Cs₂SnPbI₆ (#83) by PBE → volume 49.9 Å³/atom
BiInSb₂Te₆ (#160), at 1 GPa by PBE+D3(BJ) → volume 30.9 Å³/atom
GeSn2C3 (P3m1) by rev-vdW-DF2 → density of states within about 0.2 eV of the Fermi level 0.247 states/eV per atom
TiAl3O6 (R3), +2.25% biaxial strain in the (0001) plane, other dimensions held by rev-vdW-DF2 → density of states within about 0.2 eV of the Fermi level 0.495 states/eV per atom, spin polarisation near the Fermi level 100 %, largest spin moment on one atom 0.871 μB, energy relative to the unstrained cell 15.44 meV/atom, mean in-plane stress, positive in tension 11.82 GPa
LaCo₄Si₁₂ (#204) by PBE → largest spin moment on one atom 0.000 μB
Zn₂SSe (#156), +1% biaxial strain in the (0001) plane, other dimensions held by r2SCAN (remark: without LO-TO splitting) → highest zone-center phonon frequency 295 cm-1
BaCuSb (#194), at 1 GPa by MACE-MPA-0 (machine-learned potential) → volume 28.7 Å³/atom
Ba₆ZrSnO₂ (#123), +3% uniaxial strain along [001] by r2SCAN → density of states within about 0.2 eV of the Fermi level 1.152 states/eV per atom
TiNb₃C₂N₂ (#160) by PET-OMat-S (machine-learned potential) (remark: without LO-TO splitting) → highest zone-center phonon frequency 664 cm-1
Ga4P2AsSb (Cm) by PBEsol+D3(BJ) → volume 22.4 Å³/atom
Cs₂Ag₂Br₃Cl₃ (#42) by PET-OMAD-S (machine-learned potential) → formation energy -1.10 eV/atom
ZrAgZnC₂ (#119), -1.6% biaxial strain in the (001) plane by PBEsol → density of states within about 0.2 eV of the Fermi level 0.419 states/eV per atom, energy relative to the unstrained cell 6.179 meV/atom, mean in-plane stress, positive in tension -3.393 GPa
HfZrTi₂O₈ (#47) by PBE → longest distance from O to its first shell of neighbours 2.126 Å
MoSeTe (#187) by HSE06@PBE → calculated band gap 1.05 eV
Ba2AlTaO6 (Fm-3m), started as Fm-3m by LDA → calculated band gap 3.63 eV
AuSbPBr (#156), at 1 GPa by PBE+D3(BJ) → lattice constant a 3.604 Å, lattice constant c 17.61 Å, density 7.203 g/cm³, mean distance to the nearest neighbour 2.488 Å, longest distance from Au to its first shell of neighbours 2.602 Å, change in volume -2.309 %